crystal & symmetry & system & method & result \\
\hline
Co4LuY3 & No. 8 & - & r2SCAN-L & density of states N(E) averaged over approximately EF ± 0.2 eV 1.014 states/eV per atom \\
N2NbV & No. 25 & - & hybrid DFT (HSE06) & density of states N(E) averaged over approximately EF ± 0.2 eV 0.053 states/eV per atom \\
Hf2RhRu & No. 225 & at the lattice parameters of Ti2RuRh & DFT-PBEsol & density of states N(E) averaged over approximately EF ± 0.2 eV 0.610 states/eV per atom; average Fermi velocity 4.816 10⁵ m/s; polarization-averaged intraband plasma energy 6.060 eV; directionally averaged resistivity–mean free path product 7.878 10⁻¹⁶ Ω m² \\
A15 Cr3Pt & Pm-3n & - & DFT-PBEsol & density of states N(E) averaged over approximately EF ± 0.2 eV 1.480 states/eV per atom; Hill shear modulus 85.72 GPa; Hill-averaged Young's modulus 233.7 GPa; elastic constant C11 473.6 GPa; elastic constant C12 190.1 GPa; elastic constant C44 60.45 GPa \\
NbWRhCu & Pmm2 & - & hybrid DFT (HSE06) & density of states N(E) averaged over approximately EF ± 0.2 eV 0.487 states/eV per atom; average Fermi velocity 5.325 10⁵ m/s \\
AgScZn2 & No. 216 & - & LDA+SOC & density of states N(E) averaged over approximately EF ± 0.2 eV 0.424 states/eV per atom; average Fermi velocity 5.792 10⁵ m/s \\
CdSnTe4Zn2 & No. 12 & biaxial ε∥ = +2%, (010) plane & hybrid DFT (HSE06) & density of states N(E) averaged over approximately EF ± 0.2 eV 0.122 states/eV per atom; total energy per atom referenced to zero strain 5.748 meV per atom; average of the two in-plane principal stresses (tension taken as positive) 1.694 GPa \\
CGaTaTi & No. 164 & +3% biaxial strain parallel to (0001), zero out-of-plane strain & DFT (LDA) & density of states N(E) averaged over approximately EF ± 0.2 eV 0.340 states/eV per atom \\